Within r2SCAN on r2SCAN+rVV10 geometries, a surface O atom (bonded to O and 2 Hf; 2.2 Å below the adsorbate-free surface's top heavy atom) beside reacted F2 (split into 2 × F (on Hf)) on amorphous HfO2 with 6.7 OH groups/nm² (adsorbed at an areal density of 0.84/nm²) (remark: one small patch, and a learned potential made the glass; other products may be lower; less sure, as electrons probably drifted into a level that the hole pulls down) is found to have an atoms-in-molecules (AIM) charge on O with the core vacancy present and its charge counted of -0.37 e.
Within DFT (r2SCAN), the (Hf(Si) + C(Si)) complex in alpha-quartz O2Si (charge 0, atom: O with 1 C at 1.36 Å and 1 Hf at 1.96 Å, 1.4 Å from the defect) is found to have a ground-state Bader charge of O of -1.24 e and an O Bader charge variation ΔQ with respect to the perfect lattice of 0.38 e.